Computed values

r2SCAN+rVV10 predicts that Ba2Pd4GeBi3 (#115) has an optical absorption per unit volume of a small spherical particle in water between 400 and 700 nm of 28 μm²/μm³ and an optical absorption per unit volume of a small spherical particle in water between 700 and 1350 nm of 6.8 μm²/μm³.
r²SCAN gives CoNi (#187) an optical absorption per unit volume of a small spherical particle in water between 400 and 700 nm of 11 μm²/μm³ and an optical absorption per unit volume of a small spherical particle in water between 700 and 1350 nm of 3.7 μm²/μm³.
r²SCAN gives Y2Ni2Ge (#15) an optical absorption per unit volume of a small spherical particle in water between 400 and 700 nm of 18 μm²/μm³ and an optical absorption per unit volume of a small spherical particle in water between 700 and 1350 nm of 5.4 μm²/μm³.
r²SCAN predicts that Ta2Pd9Au (#123) has an optical absorption per unit volume of a small spherical particle in water between 400 and 700 nm of 9.0 μm²/μm³ and an optical absorption per unit volume of a small spherical particle in water between 700 and 1350 nm of 2.4 μm²/μm³.
r²SCAN gives SrRhIrGe2 (#129) an optical absorption per unit volume of a small spherical particle in water between 400 and 700 nm of 23 μm²/μm³ and an optical absorption per unit volume of a small spherical particle in water between 700 and 1350 nm of 5.0 μm²/μm³.
r²SCAN gives HfTi2SnC (#123) an optical absorption per unit volume of a small spherical particle in water between 400 and 700 nm of 12 μm²/μm³ and an optical absorption per unit volume of a small spherical particle in water between 700 and 1350 nm of 5.7 μm²/μm³.
r²SCAN predicts that Sc2RuGa3 (#194) has an optical absorption per unit volume of a small spherical particle in water between 400 and 700 nm of 13 μm²/μm³ and an optical absorption per unit volume of a small spherical particle in water between 700 and 1350 nm of 4.0 μm²/μm³.
r²SCAN predicts that LaNiAgSi2 (#129) has an optical absorption per unit volume of a small spherical particle in water between 400 and 700 nm of 18 μm²/μm³ and an optical absorption per unit volume of a small spherical particle in water between 700 and 1350 nm of 7.2 μm²/μm³.